DFT results

1. m-HfO2 (100) slab in vacuum (P21/c, 6 cation layers), in-plane cell optimized, areas taken as A0 (as cut), no surface passivation: r2SCAN+rVV10 (remark: not checked against measurements) effective coordination number in cation layer 1 from the surface, averaged over both faces 5.3, effective coordination number in cation layer 2 from the surface, averaged over both faces 6.7, effective coordination number in cation layer 3 from the surface, averaged over both faces 6.8
2. freestanding Hf0.5Zr0.5O2 membrane with (100) faces and 6 cation layers, derived from the centrosymmetric Pbcn polymorph, uncapped, strained +1.5% along both in-plane axes, Hf and Zr each occupying every other cation plane, face indexed on a 4.9 × 5.7 × 5.2 Å lattice: r2SCAN+rVV10 (remark: not checked against measurements) effective coordination number in cation layer 1 from the surface, averaged over both faces 4.6, effective coordination number in cation layer 2 from the surface, averaged over both faces 5.9, effective coordination number in cation layer 3 from the surface, averaged over both faces 5.9
3. a free-standing (010) film of 2 cation layers cut from polar orthorhombic (Pca21) ZrO2, polar axis c, bare: r2SCAN+rVV10 (remark: not checked against measurements; the film left that phase as it relaxed, and what it became depends on the search) effective coordination number in cation layer 1 from the surface, averaged over both faces 4.7